Calculated properties

ZnInGaO4 (space group R3m), La substitutional on Ga (LaGa), direction-averaged, ordered cell, neutral charge state, n_def = 1×10^20 cm^-3
functional: r2SCAN + T-matrix and Boltzmann transport
remark: this method missed its lab check; the real, disordered material conducts heat much less well
lattice thermal conductivity at 300 K with defect scattering from the mass difference only: 23.2 W m-1 K-1
κ_lat at 300 K with the defect modeled as a pure force-constant perturbation: 19.8 W m-1 K-1

EtCOOH adsorbed on amorphous SiO2 with 2.1 OSiMe3 and 2.1 OH per nm², 0.69 intact molecules per nm²
functional: rev-vdW-DF2//r2SCAN+rVV10
remark: not checked against measurements; distant slab atoms move, so it may depend on the cell's size; one small patch, and a learned potential made the glass; the surface is metastable, as it has a lower form; at best metastable, as a reacted form is lower in r2SCAN+rVV10
ΔE_ads (negative means binding): -0.71 eV